Calculated properties

1. V3Se4 (space group C2/m), at 600 K: r²SCAN frequency below which heat is carried (50%) 67 cm-1, frequency below which heat is carried (90%) 148 cm-1
2. Be2 Mg1 Te3 (space group #9), at 600 K: r2SCAN+rVV10 frequency below which heat is carried (50%) 47 cm-1, frequency below which heat is carried (90%) 106 cm-1
3. Ni1 O6 Rh1 Te1 (space group #102), at 300 K: r2SCAN+U frequency below which heat is carried (50%) 99 cm-1, frequency below which heat is carried (90%) 183 cm-1
4. F1 Li1 Na1 Ni1 O4 P1 (space group #14), at 600 K: r2SCAN+U frequency below which heat is carried (50%) 64 cm-1, frequency below which heat is carried (90%) 293 cm-1